DFT results

When a Rh7Cr3(151) slab (Amm2) is calculated with r2SCAN meta-GGA, the surface energy is 2.34 J/m². We ran r2SCAN meta-GGA on Sc3ZnO (Pm-3m) and found that its magnetic moment is 0.00 μB per atom. We ran r²SCAN+U on CrAl2Li2SbO8 (Cm) and found that its shear modulus is 102 GPa and its Young's modulus is 254 GPa. When CrInTeO6 (P321) (temperature: 300) is calculated with HSE06 hybrid DFT (remark: without scattering by spins), the lattice thermal conductivity in its best direction at 300 K by the Boltzmann equation in HSE06 is 13.65 W/(m K), the mean lattice thermal conductivity with one isotope of each element at 300 K by the Boltzmann equation in HSE06 is 13.73 W/(m K), the lattice thermal conductivity along a at 300 K by the Boltzmann equation in HSE06 is 13.65 W/(m K), the lattice thermal conductivity along b at 300 K by the Boltzmann equation in HSE06 is 13.65 W/(m K) and the lattice thermal conductivity along c at 300 K by the Boltzmann equation in HSE06 is 13.40 W/(m K). When SnRhS (P21/c) is calculated with r²SCAN+rVV10, the lattice thermal conductivity in its best direction at 300 K by the Boltzmann equation in r2SCAN is 16.67 W/(m K). When rock-salt nickel oxide is calculated with r²SCAN+U, the free path beyond which half of the heat is carried at 300 K by the Boltzmann equation in r2SCAN+U is 161.2 nm, the share of the heat-carrying phonons' scattering that is by four-phonon collisions at 300 K by the Boltzmann equation in r2SCAN+U is 9.0 % and the rise in the lattice thermal conductivity in r2SCAN+U at 300 K with one isotope of each element is 4.0 %. We ran r2SCAN meta-GGA on Y2Se (Cmcm) and found that its spin polarisation of the current, negative for the minority spin is 0.00 %, its lowest plasma frequency of any direction is 2.27 eV, its highest plasma frequency of any direction is 2.79 eV, its resistivity times mean free path is 25.3 10⁻¹⁶ Ω m², its resistivity times mean free path, along the best axis is 22.0 10⁻¹⁶ Ω m² and its resistivity times mean free path, along the worst axis is 32.9 10⁻¹⁶ Ω m². We ran r²SCAN+U on Cu2RaO3 (Cmmm) and found that its volume is 15.9 Å³ per atom. When Al4W (Cmmm) is calculated with G0W0@r²SCAN, the lifetime of electrons at 2 eV by G0W0 is 4.8 fs, the inelastic mean free path of electrons at 2 eV by G0W0 is 2.73 nm, the inelastic mean free path of electrons at 5 eV by G0W0 is 1.3 nm, the lifetime of holes at 2 eV by G0W0 is 3.5 fs and the inelastic mean free path of holes at 2 eV by G0W0 is 1.6 nm. We ran r2SCAN meta-GGA on ZrHf2Ge2 (P4/mbm) and found that its formation energy is -0.79 eV per atom. When BiPdBa (P-6m2) is calculated with Meep, on r²SCAN, the wire-grid extinction ratio at 365 nm is 20.4 dB and the wire-grid transmittance at 365 nm is 68 %. We ran r2SCAN meta-GGA on SrPtGe (P213) and found that its volume is 24.2 Å³ per atom. We ran isotropic Eliashberg theory in r²SCAN on Pd3Sc2Y (P4/mmm) and found that its superconducting temperature by isotropic Eliashberg theory is 0.0 K. We ran DD-RSH-CAM with spin-orbit coupling on RbLuZnSe3 (Cmcm) and found that its calculated excess of the least direct gap over the band gap by DD-RSH-CAM is 0.10 eV. We ran HSE06 hybrid DFT on calcite-type aluminum orthoborate and found that its static dielectric constant is 8.2. We ran r²SCAN+U on Ni7P6O24 (P-1) and found that its bulk modulus is 108 GPa. We ran Slack's formula on r²SCAN+rVV10's elastic constants on ordered Mg0.2Cd0.8Se (I-4) and found that its lattice thermal conductivity at 300 K by Slack's formula is 0.7 W/(m K). When In2BaP2 (P21/m) is calculated with r2SCAN meta-GGA, the lattice thermal conductivity in its best direction at 300 K by the Boltzmann equation in r2SCAN is 4.41 W/(m K). When Sc3SnB (Pm-3m) is calculated with the Boltzmann equation for a metal (on r²SCAN's electron-phonon coupling, with PBEsol's spin-orbit correction), the mean free path of electrons at 300 K is 11.2 nm, the phonon-limited resistivity at 300 K is 59.34 μΩ cm, the resistivity at 300 K of a square wire 8 nm wide in r2SCAN, with any correction for spin-orbit coupling is 133.2 μΩ cm, the Drude lifetime of the electrons at 300 K in r2SCAN, with any correction for spin-orbit coupling is 36.6 fs, the ratio of the highest to the lowest resistivity by direction in r2SCAN, with any correction for spin-orbit coupling is 1.00 and the phonon-limited resistivity at 300 K along the best direction in r2SCAN, with any correction for spin-orbit coupling is 59.34 μΩ cm. When LiIr3 (Imm2) is calculated with r2SCAN meta-GGA, the formation energy is -0.20 eV per atom. When Sn2RhCa (Cmcm) is calculated with r2SCAN meta-GGA, the density is 7.11 g/cm³, the energy above competing phases is -31 meV/atom, the cohesive energy is 4.21 eV/atom and the states at Fermi level is 0.35 per eV per atom. When YSb3Te6 (P21/m) is calculated with r²SCAN+rVV10, the lattice thermal conductivity along a at 300 K by the Boltzmann equation in r2SCAN is 0.64 W/(m K), the lattice thermal conductivity along b at 300 K by the Boltzmann equation in r2SCAN is 1.46 W/(m K), the lattice thermal conductivity along c at 300 K by the Boltzmann equation in r2SCAN is 0.47 W/(m K), the free path beyond which half of the heat is carried at 300 K by the Boltzmann equation in r2SCAN is 17.7 nm, the mean lattice thermal conductivity with one isotope of each element at 300 K by the Boltzmann equation in r2SCAN is 0.85 W/(m K) and the share of the heat-carrying phonons' scattering that is by four-phonon collisions at 300 K by the Boltzmann equation in r2SCAN is 6.4 %. When Zn2MgTe3 (Cmc21) is calculated with r²SCAN+rVV10, the bulk modulus is 47 GPa. When Ag3Sc2 (I4/mmm) (wavelength: 633, thickness: 10) is calculated with r2SCAN meta-GGA, the least plasma energy over polarisations is 4.05 eV, the ratio of the second-greatest to the greatest of the three principal plasma energies is 1, the reflectance at 633 nm is 48 %, the plasmonic quality −ε1/ε2 at 633 nm is 0.06, the lightness L* is 73 and the redness a* is 1.